Calculated properties

RPBE run on COTi2(11-20) surface [#166], 9.0 Å thin film finished: work function = 2.69 eV
DFT-PBEsol run on ordered W0.5Mo0.5O2(010) surface [#65], 14.0 Å thin film finished: work function = 5.32 eV
DFT-PBEsol run on L12 Pd3Ti(111) surface, 8.9 Å thin film finished: work function = 5.10 eV
DFT-r2SCAN run on AlCoNbRu(110) surface [#99], 4.3 Å thin film finished: work function = 4.62 eV
DFT-PBE run on rocksalt zirconium monocarbide(001) surface [#225], 14.1 Å thin film finished: work function = 4.04 eV [experiment: ZrC (Fm-3m): work function = 3.8 eV]
DFT-r2SCAN run on orthorhombic nickel germanide(010) surface, 3.4 Å thin film finished: work function = 5.03 eV
RPBE run on ordered W0.2Mo0.8(110) surface [#87], 9.9 Å thin film finished: work function = 3.22 eV
DFT-PBEsol run on molybdenum (Mo), (111) slab, approximately 13 Å thick, with Au on the outermost Mo sites finished: work function = 4.39 eV
DFT-PBE run on PbTi3(0001) surface [#194], 7.0 Å thin film finished: work function = 4.17 eV
DFT-PBE run on CoMo2S4(001) surface [#12], 5.4 Å thin film finished: work function = 5.07 eV
DFT-PBEsol run on TiW5 [Cmmm], (010) surface, 20.2 Å film finished: work function = 4.97 eV
DFT-PBEsol run on Fe2Mn(001) surface [#139], 10.6 Å thin film (remark: doubtful) finished: work function = 4.78 eV